With rVV10, we obtain for OsIrS₄ in P2/m, #10 an average S-site bond length (3 nearest neighbors) of 2.404 Å.